Calculated properties

r²SCAN+rVV10 predicts that rhombohedral Be2 Cl8 K3 [R-3m] has a mean atomic volume of 24.6 Å³ per atom.

DFT (r2SCAN) gives orthorhombic Au3 Ba2 Pt1 [Pmm2] a per-atom electron population of the occupied Ba(5p) states of 6.0, a DOS-weighted average of E − E_F over occupied Ba 5p states of -13.64 eV, a per-atom electron population of the occupied Pt(5d) states of 9.4, a DOS-weighted average of E − E_F over occupied Pt 5d states of -2.24 eV, a per-atom electron population of the occupied Au(5d) states of 9.8 and a DOS-weighted average of E − E_F over occupied Au 5d states of -4.32 eV.

DFT (r2SCAN) predicts that rhombohedral Li1 N1 Np1 Se1 [R-3m] has an electron effective mass m* of 3.50 m_0.

r²SCAN with spin–orbit coupling gives cubic potassium perchlorate [F-43m] a VB spin splitting of 0.00 meV and a conduction-band spin splitting of 0.00 meV.

DFT (r2SCAN) predicts that tetragonal Pd6 Sn1 Ta1 [P4/mmm] has a N_5d(E_F) of Ta in states/(eV·Ta atom) of 0.90, a N_4d(E_F) of Pd in states/(eV·Pd atom) of 0.23, a N_5s(E_F) of Sn in states/(eV·Sn atom) of 0.013 and a N_5p(E_F) of Sn in states/(eV·Sn atom) of 0.81.

DFT (r2SCAN) gives KAgHfSeS2 [P21/m] a calculated E_g^dir of 0.76 eV and a calculated SOC-corrected band gap of 0.71 eV.

DFT (r2SCAN) gives orthorhombic Ba4 Si1 Zn3 [Pmm2] a N_5d(E_F) of Ba in states/(eV·Ba atom) of 0.89, a N_3d(E_F) of Zn in states/(eV·Zn atom) of 0.007 and a N_3p(E_F) of Si in states/(eV·Si atom) of 0.40.

DFT (r2SCAN) predicts that hexagonal Ir2 Mg3 Rh1 Sn3 [P-62m] has a shear modulus of elasticity of 47.5 GPa, an elastic modulus (E) of 126 GPa, a negative ratio of transverse to axial strain of 0.32, a ρ of 9.44 g/cm^3, a bulk modulus of 109 GPa and an A^U of 0.79.

r²SCAN+rVV10 gives Cs2PdAs2 [Cmcm] a m_h* along c of 0.53 m_0, a m_h* along a of 4.8 m_0 and a m*_h,b of 13 m_0.

DFT (r2SCAN) gives trigonal Al4 Pr3 Si6 [P-3m1] (remark: metallic, and in good metals electrons carry most of the heat) a K/μ of 1.83, a longitudinal sound velocity v_L of 5.77 km/s, a sound velocity v_T (shear mode) of 3.25 km/s, a v_m of 3.61 km/s, a characteristic Debye temperature Θ of 389 K and a κ_min of 0.89 W m⁻¹ K⁻¹.

DFT (r2SCAN) predicts that tetragonal Al4 Ba2 Ga3 Pd1 [P-4m2] has an intensity reflection coefficient at 450 nm of 57 %, an intensity reflection coefficient at 550 nm of 58 %, an intensity reflection coefficient at 633 nm of 57 % and an intensity reflection coefficient at 650 nm of 57 %.

DFT (r2SCAN) gives tetragonal Mg3 Pd12 Te1 [P4/mmm] an unscreened Drude plasma energy of 3.55 eV, a smallest principal value of unscreened ħω_p of 3.24 eV, a −ε_1/ε_2 at 633 nm of 0.23, a solar absorptance of an opaque sample of 35 %, a visible transmittance T_vis at a film thickness of 10 nm of 22 % and a width of the hyperbolic frequency range of 0.00 eV.